Simulation summary

r2SCAN on HSE06 geometries gives the Y$_{\mathrm{Ti}}$–Y$_{\mathrm{Ti}}$ center in anatase TiO$_2$ (spin-1/2 center with charge -1 and roughly C1 symmetry) a total oxygen spin population of 1.05 electrons, a total titanium spin population of -0.05 electrons and a total yttrium spin population of 0.00 electrons.

hybrid DFT (HSE06) predicts that the Si$_{\mathrm{Y}}$–V$_{\mathrm{O}}$ center in cubic Y$_2$O$_3$ (S = 1/2 center of charge 0 and roughly C1 symmetry, on the Y site coordinated by 6 O at 2.28 Å on average) (remark: this charge is never the stable one) has a total oxygen spin population of 0.28 electrons, a total silicon spin population of 0.42 electrons and a total yttrium spin population of 0.30 electrons.

hybrid DFT (HSE06) predicts that the Rh$_{\mathrm{Zr}}$ defect in monoclinic ZrO$_2$ (P2$_1$/c) (spin-1/2 center with charge 0 and roughly C1 symmetry) has a total oxygen spin population of 0.29 electrons, a total rhodium spin population of 0.71 electrons and a total zirconium spin population of 0.01 electrons.

hybrid DFT (HSE06) gives Sc on Sn's site in rutile SnO2 (P42/mnm) (charge 0, spin 1/2, about Cs symmetry) a total oxygen spin population of 1.02 electrons, a total scandium spin population of -0.01 electrons and a total tin spin population of -0.02 electrons.

DD-PBE0 on HSE06 geometries gives the S$_{\mathrm{O}}$–Sn$_{\mathrm{Si}}$ center in low quartz (SiO$_2$) (spin-1/2 center with charge -1 and roughly C1 symmetry) a total oxygen spin population of 0.30 electrons, a total sulfur spin population of 0.28 electrons, a total silicon spin population of 0.01 electrons and a total tin spin population of 0.41 electrons.